Simulation summary

Crystal, Space group, Case, Theory, Remark, Formation energy [eV]
Ag₇Al₅Y, "C2, #5", "neutral antisite silver on the aluminum sublattice (site 2 of 3), 26-atom cell, μi = μi(pure element)", PET-MAD-S 1.6 (machine-learned potential), -, 0.34
ordered TiSnS₂.₅Se₁.₅, "Cm, #8", "neutral sulfur-site vacancy (site 3 of 4), 24-atom cell, μi = μi(pure element)", SevenNet-l3i5+D3(BJ) (machine-learned potential), -, 1.40
CdCsN₃O₆, "R3, #146", "neutral nitrogen-site vacancy, 33-atom cell, μi = μi(pure element)", r²SCAN+rVV10, -, 1.40
Cr₄Se₈Sn, "F4̄3m, #216", "neutral antisite tin on the selenium sublattice (3-fold site), 26-atom cell, μi = μi(pure element)", TM, doubtful: it includes the strain energy of another functional's geometry, 2.50